First-principles data

crystal; space group; method; result
In2 Mo1 N6 W1; R3, #146; DD-r2SCANH; "calculated minimum direct energy gap 2.633 eV; median optical transition energy 4.749 eV"
In1 V2; Cmcm, #63; DFT-HSE06; density of states within about 0.2 eV of the Fermi energy 0.704 states/eV per atom